* wurtzite BP [P6_3mc, #186], +2.25% biaxial strain in the (11-20) plane: HSE06 lowest q = 0 optical phonon frequency ν_opt (minus sign if imaginary) 226.3 cm^-1
* CuMgO2 [Cmme, #67], -3% uniaxial strain along [010]: SevenNet-0 (machine-learned potential) (remark: without LO-TO splitting) highest phonon wavenumber at q = 0 (without LO–TO splitting) 555 cm^-1
* HfSc2Se4 [Cmmm, #65], on the lattice of Sc2HfS4: PBEsol electronic density of states near the Fermi level (within about 0.2 eV) 0.404 states/eV per atom
* ZrAl3-type Pd3In [I4/mmm], -1% biaxial strain in the (100) plane: HSE06 average volume per atom 15.9 Å^3/atom
* Al3As4Ga [Cm, #8]: PBEsol average volume per atom 22.9 Å^3/atom
* AlGa2InP4 [Amm2, #38]: PET-OMAD-S (machine-learned potential) (remark: without LO-TO splitting) highest phonon wavenumber at q = 0 (without LO–TO splitting) 404 cm^-1
* L12 FePt3 [Pm-3m, #221], +1.6% biaxial strain in the (001) plane: WC (remark: not the ground state) electronic density of states near the Fermi level (within about 0.2 eV) 1.151 states/eV per atom, mean carrier speed at the Fermi energy 3.006 10⁵ m/s, degree of spin polarisation around EF -38.23 %, largest local spin magnetic moment μ_spin 3.170 Bohr magnetons [experimental value: unstrained FePt3 (Pm-3m): ordered moment = 3.3 μB (for Fe)]
* AlCa2O6Ta [Fm-3m, #225]: GAM theoretical smallest valence-to-conduction band gap at the same k-point 3.610 eV